DFT results

[r2SCAN + harmonic transition-state theory] Ti5Si3 (P63/mcm), O migration by the interstitial mechanism, in the fastest direction, along [001], under 1 bar each of H2O and H2, as if the solution stayed dilute and no compound formed (remark: not checked against measurements; beyond the dilute limit, so only a formal value): log10 of the permeability in atoms/(m s) (100 °C) = 30.7, log10 of the permeability in atoms/(m s) (400 °C) = 25.8, log10 of the permeability in atoms/(m s) (800 °C) = 23.6